Calculated properties

crystal; space group; case; theory; remark; result
gas-phase reaction RhCp(CO)(CNMe) → RhCp(CO) + CNMe; -; CNMe: methyl isocyanide; a collision-limit estimate on ωB97M-V//PBE0-D3(BJ); "not checked against measurements; a ground state's spin is unsure"; "maximum possible log10 k∞ at 200 °C, k∞ in s⁻¹ -6.2; maximum possible log10 k∞ at 300 °C, k∞ in s⁻¹ -2.0; maximum possible log10 k∞ at 400 °C, k∞ in s⁻¹ 0.9"
Σ5 (430)/(100)[001] asymmetric tilt grain boundary in fcc Al; -; -; r2SCAN; -; minimum Al–Al separation 2.55 Å
zincblende GaAs; -; Zn interstitial, at the energy minimum of the migration path; PBEsol; the same calculation in r2SCAN missed its lab check; "relaxation volume of the defect with charge +2, electron chemical potential at the VBM 18.8 Å³; Ω_rel for q = +2 with E_F at the conduction-band minimum 53.1 Å³"
uncovered Mo(110) surface; -; "reaction TiCl2* → TiCl* + Cl* (further dissociation; following TiCl4 → TiCl3* + Cl* and then TiCl3* → TiCl2* + Cl*; the grafted Ti is bonded to four Mo of the surface), surface cell area 1.12 nm²"; transition-state theory on rev-vdW-DF2//r2SCAN+rVV10; not checked against measurements; "common logarithm of the rate constant in s⁻¹ for going from the path's initial state over the barrier at 100 °C 7.2; common logarithm of the rate constant in s⁻¹ for going from the path's initial state over the barrier at 200 °C 8.4; common logarithm of the rate constant in s⁻¹ for going from the path's initial state over the barrier at 300 °C 9.1; common logarithm of the rate constant in s⁻¹ for going from the path's initial state over the barrier at 400 °C 9.6"
a-Ta2O5 with an OH site density of 4.7 sites/nm²; -; "reaction Ru(EtCp)(NC4H4) → RuC11H13N(H)* (in which the surface's O-H bond parts, with what it took from the surface in brackets; Ru(EtCp)(NC4H4) = (ethylcyclopentadienyl)(pyrrolyl)ruthenium), A = 1.27 nm², P = 10 Pa"; transition-state theory on rev-vdW-DF2//r2SCAN+rVV10; "this method missed its lab check on sticking probabilities; no saddle was found; one patch of a glass that a learned potential made; the path is probably at a poor site; the product can fall back, so it assumes a further step that takes 1 s; the slab has a lower form"; "log10(net TOF / s⁻¹) at 150 °C, without competing reactions -2.4; log10(net TOF / s⁻¹) at 250 °C, without competing reactions -2.1; log10(net TOF / s⁻¹) at 350 °C, without competing reactions -3.2; log10(net TOF / s⁻¹) at 450 °C, without competing reactions -4.8"
aqueous [Mn(C2H3N3)(H2O)5]²⁺; -; "octahedral, sextet, ligand bound by 1 ring N, protonated at ring N; ligand, in any protonation state: 1,2,4-triazole"; B3LYP-D4/C-PCM with no outer waters; -; harmonic frequency of the highest-energy normal mode 3832 cm-1
aqueous conversion of [Ga(C6H4O2)(OH)(H2O)3] (octahedral, singlet, ligand bound by 2 phenolic O) to [Ga(C6H5O2)(OH)2(H2O)] (tetrahedral, singlet, ligand bound by 1 phenolic O, protonated at phenolic O); -; "balanced by liquid water; ligand, in any protonation state: catecholate"; ωB97M-V/SMD//B3LYP-D4 with no outer waters; not checked against measurements; change in standard Gibbs free energy at 25 °C 18.7 kJ mol⁻¹
gas-phase DI channel e⁻ + CFClI → 2e⁻ + CClI⁺ + F; -; -; B2GP-PLYP-D3(BJ)//ωB97X-D3(BJ); not checked against measurements; thermochemical threshold at 0 K 12.70 eV
Mo vacancy (V_Mo) in an unsupported 2H-MoTe2 monolayer; -; -; rev-vdW-DF2; such values missed their lab check; "charge-state transition level (2-/-) referenced to the VBM 1.50 eV; charge-state transition level (2-/-) under the CBM -0.39 eV; vacuum-referenced (-1/-2) charge transition level -3.58 eV"
a-InGaO (In:Ga = 3:1); -; "Ga atom (neighbours O at 1.84, 1.85 and 1.89 Å; H at 1.59 Å; nearest metal In at 2.99 Å; 1.59 Å from the defect) at an O vacancy holding one H (charge +1; as H on metal; the missing O was bonded to 3 In and 1 Ga; nearest metals Ga at 1.8 Å, In at 2.3 Å, In at 2.4 Å, In at 2.8 Å and In at 3.7 Å)"; r2SCAN ΔSCF; "not checked against measurements; a learned potential made the glass; without the cell's charged background, about 0.2 eV higher per unit of positive charge"; Ga 2p core-level shift (CLS) from the mean Ga binding energy in the pristine film 0.32 eV
Ru(0001) surface covered by disordered RuO2 with 3.8 OH/nm² (Ru native-oxide model); -; reaction O-H* + Ru(tmm)(CO)3 → O-Ru(CO)3(tmm·H)* (Ru(tmm)(CO)3 = tricarbonyl(trimethylenemethane)ruthenium), A = 1.57 nm², P = 10 Pa; transition-state theory on r2SCAN+rVV10; "this method missed its lab check on sticking probabilities; a lower path may exist; includes a change of the surface's moments; one patch of a glass that a learned potential made; the adsorbed molecule has a nearly broken bond; the product can fall back, so it assumes a further step that takes 1 s"; "log10(net TOF / s⁻¹) at 150 °C, without competing reactions -0.5; log10(net TOF / s⁻¹) at 250 °C, without competing reactions -1.9; log10(net TOF / s⁻¹) at 350 °C, without competing reactions -3.8; log10(net TOF / s⁻¹) at 450 °C, without competing reactions -5.2"
hydroxylated anatase TiO2(001), with 4.7 terminal OH per nm²; -; reaction O-H* + HfCl4 → O-HfCl3* + HCl (first ligand exchange), 1.28 nm² cell; HSE06-D3(BJ)//r2SCAN+rVV10; not checked against measurements; "adsorption energy before reaction (negative if bound) -1.55 eV; reaction energy from separated reactants to separated products -0.91 eV; reaction energy from separated reactants to adsorbed products, before desorption -1.28 eV; desorption energy of the gas-phase product 0.37 eV"
wurtzite GaN; No. 186; Pt at the Ga position, M_tot = 2 μ_B at q = -1, M_tot = 1 μ_B at q = -2; r2SCAN; "the carrier changes its orbital on the way; one charge would lose its carrier to a band; from an extrapolated curve; such barriers missed their lab check, and real ones can be far lower"; classical barrier for hole capture at charge state -2 (configuration-coordinate diagram) 1.56 eV
initially bare bixbyite In2O3(111), after replacing 3.4 O per nm² by S; -; surface unit cell of 1.78 nm²; r2SCAN+rVV10; -; back-bond scission count per cell 0.0
O2 Zr1; No. 29; Mg interstitial; HSE06; this charge state isn't settled; closest magnesium–oxygen distance, charge state -2 1.93 Å
amorphous InGaZnO4 (a-InGaZnO4); -; "H atom (neighbours Zn at 1.69 Å (which has 3 O), Zn at 1.70 Å (2 O); nearest O at 2.85 and 2.89 Å) at an O vacancy holding two H (charge 0; as two H on metals; the missing O was bonded to 1 Ga and 2 Zn; nearest metals Zn at 1.5 Å, Zn at 2.7 Å, Zn at 2.8 Å, Zn at 3.5 Å and Ga at 3.5 Å)"; LAK on r2SCAN geometries; "such values missed their lab check, which had only other elements; a learned potential made the glass; the structure isn't a minimum in HSE06; includes a lasting rearrangement of the glass"; "C_Q(²H) 0.087 MHz; η (EFG) 0.02"